Calculated properties

C15H9BrCrO3 (space group P-1, #2) / HSE06 / computed band gap: 3.69 eV
C9H11NOS (space group P-1, #2) / HSE06 / computed band gap: 4.29 eV
CsIrP (space group P4/nmm, #129) / r²SCAN+rVV10 / computed band gap: 0.00 eV
Rb2K2RhO4 (space group C2/m, #12) / HSE06 / computed band gap: 2.57 eV
Mg(VO)2(PO4)2·4H2O (space group I4/m, #87) / HSE06 / computed band gap: 3.86 eV
Mg2MnNbO6 (space group P1, #1) / r²SCAN+U / computed band gap: 1.49 eV
Ag2PbSnBr6 (space group R-3, #148) / HSE06 / computed band gap: 2.69 eV
Rb2NiMnBr6 (space group Fm-3m, #225) / HSE06 / computed band gap: 2.59 eV
Hg2AsCl2 (space group C2/m, #12) / HSE06 / computed band gap: 2.26 eV
Cs3GaS3 (space group C2/m, #12) / r²SCAN+rVV10 / computed band gap: 3.14 eV
Ra2ScNpO6 (space group Fm-3m) / r²SCAN+U / computed band gap: 1.71 eV
MgV4O10 (space group P-1) / HSE06 / computed band gap: 2.58 eV
Rb3BP2 (space group C2/c) / HSE06 / computed band gap: 2.43 eV
CaTi2O5 (space group Cmcm, #63) / HSE06 / computed band gap: 4.69 eV
scandium thiophosphate (ScPS4) (space group P-1, #2) / GW (G0W0 from r²SCAN) / computed band gap: 3.33 eV
Y2Ag3Sn (space group Fmmm, #69) / r2SCAN / computed band gap: 0.00 eV
SbSe2 (space group R-3m, #166) / r²SCAN+rVV10 / computed band gap: 0.00 eV
Sc7C2Sb3 (space group Cmmm, #65) / r2SCAN / computed band gap: 0.00 eV
CoPt5Bi (space group P4/mmm) / HSE06 / computed band gap: 0.00 eV
MgPdTe (space group F-43m) / HSE06 / computed band gap: 0.00 eV
Sr2Cu4Sn3Ge (space group P-4m2, #115) / HSE06 / computed band gap: 0.00 eV
C4H9N (space group P21/c, #14) / HSE06 / computed band gap: 5.63 eV
ZrZn2 (space group P63/mmc, #194) / r2SCAN / computed band gap: 0.00 eV [lab value: ZrZn2 (phase not stated): band gap = 0 eV (a metal, no gap)]
MoH2Br8 (space group C2/m) / HSE06 / computed band gap: 0.98 eV